r²SCAN gives S on N's site with added H near the interface of Al2O3 on GaN(0001) (4.1 Å into the GaN from interface 1, the Ga face, (0001), of GaN against Al2O3) (remark: one site in one model; shallow levels aren't counted; its depth differs with its charge) a stable charge state at the VBM of GaN of 2 e and a q(E_F = E_CBM), GaN of 0.00 e.
HSE gives an interfacial N dangling bond backed by two Si and one Ga, with F added, in Si3N4 on the polar faces of GaN (1.1 Å into the amorphous Si3N4 from interface 1, the Ga face, (0001), of GaN against Si3N4) (remark: one site in one model; shallow levels aren't counted; a lower structure may be missing; the passivant doesn't stay bonded at the defect; the defect moves or rebonds away from this site; a nearby site is lower; a lower state of another sort isn't counted; the carrier is trapped on other atoms nearby) a stable charge state at the VBM of GaN of 1 e and a q(E_F = E_CBM), GaN of -2 e.
r²SCAN predicts that a near-interface interstitial H atom in the SiO2-on-GaN(1-100) stack (0.1 Å into the amorphous SiO2 from interface 1, bonded to 1 O at charge +1, bonded to 1 Si at charge -1) (remark: one site in one model; shallow levels aren't counted; its depth differs with its charge) has a stable charge state at the VBM of GaN of 1 e and a q(E_F = E_CBM), GaN of -1 e.
HISS predicts that V_N near the HfO2/GaN(0001) interface (1.5 Å into the GaN from interface 1, the Ga face, (0001), of GaN against HfO2, at a site bonded to 4 Ga) (remark: one site in one model; shallow levels aren't counted; the defect moves or rebonds away from this site; includes a wider rearrangement of the stack) has a stable charge state at the VBM of GaN of 3 e and a q(E_F = E_CBM), GaN of 1 e.
HSE gives an N vacancy near the interface of pseudomorphic Al0.25Ga0.75N on GaN(0001) (1.0 Å into the Al0.25Ga0.75N from interface 1, the Ga face, (0001), of GaN against Al0.25Ga0.75N) (remark: one site in one model; shallow levels aren't counted) a stable charge state at the VBM of GaN of 3 e and a q(E_F = E_CBM), GaN of -1 e.
HSE gives an N vacancy near the heterointerface of Al0.5Ga0.5N grown pseudomorphically on GaN(0001) (4.2 Å into the GaN from interface 1, the Ga face, (0001), of GaN against Al0.5Ga0.5N, at a site bonded to 4 Ga) (remark: one site in one model; shallow levels aren't counted) a stable charge state at the VBM of GaN of 3 e and a q(E_F = E_CBM), GaN of -1 e.